BaBi$_{2}$O$_{4}$ in C2/m, isolated sheet, 2L by r2SCAN+D3(BJ) => electron affinity (EA) 1.7 eV
A15 V$_{3}$Ni, Ni-site In (In$_\text{Ni}$), 1 in every 8 substituted by mBEEF (remark: doubtful: it includes the strain energy of another functional's geometry) => ΔE$_{sub}$ 1.7 eV
GaAl4P2As3 in R3m, (11-20) surface, 5.9 Å film by r2SCAN+SOC => surface energy γ 0.9 J m-2
RuAsTe in P21/c, (001) surface, 8.8 Å film by r2SCAN => mean distance to the closest neighbouring atom 2.448 angstrom, distance between the top and bottom atomic planes of the slab 7.280 angstrom, minimum nearest-neighbour distance 2.325 angstrom
Sn2Ge13Si in Cm, neutral Ge vacancy (site 11 of 13), 32-atom cell, from the pure elements by PET-OMat-S (machine-learned potential) => E$_{form}$ 1.6 eV
LaScP$_{2}$, film, in (11$\bar{2}$0) orientation,, ~12 Å thick, indexed on the ordered crystal's axes by HSE06 => WF 3.8 eV
epsilon-dititanium nitride (101), 7.7 Å thin film by r2SCAN => near-Fermi-level density of states (DOS, window half-width ≈ 0.2 eV) 1.028 states/eV per atom
LaSn2Sb in P4/mmm, As substituting for Sb, 1 in 8 by HSE06 => ΔE$_{sub}$ -0.1 eV